Simulation summary

Task: estimate the PET-OMat-S (machine-learned potential) result for praseodymium aluminum nickel oxide (Pr$_2$AlNiO$_6$) [R$\bar{3}$, No. 148] (remark: doubtful: the cell and its end members may not have kept one structure).
Answer: excess enthalpy over a mechanical mixture of R$\bar{3}$c PrNiO$_3$ and R$\bar{3}$c PrAlO$_3$ 34.63 meV/atom